First-principles data

formula & system & method & remark & result \\
\hline
interstitial O in amorphous In-Zn oxide (In:Zn = 1:2) & at a site where it rests at charge 0 as a peroxide ion, with O bonded to Zn at 2.04 Å, Zn at 2.05 Å, Zn at 2.11 Å, and O bonded to Zn at 2.01 Å, Zn at 2.02 Å & HSE06 hybrid DFT & a learned potential made the glass; not checked against measurements, and a related check on crystals missed; a single hole may be bound too weakly; one site in one model & charge-state transition level (0/1-) under the CBM -0.17 eV; charge-state transition level (1-/2-) under the CBM 0.62 eV; acceptor ionization energy (0/1-) 2.16 eV; charge-state transition level (1-/2-) referenced to the VBM 1.37 eV \\
polar orthorhombic (Pca21) HfO2 with Al on 6.25% of the cation sites and compensating vacancies on 1.56% of the O sites & (111) film at -2% biaxial strain, one quasi-random Hf30Al2O63 cell & DFT (PBEsol) & not checked against measurements; the polar phase is strongly distorted & lattice parameter a 5.197 Å; b-axis lattice constant 5.004 Å; cell parameter c 5.022 Å \\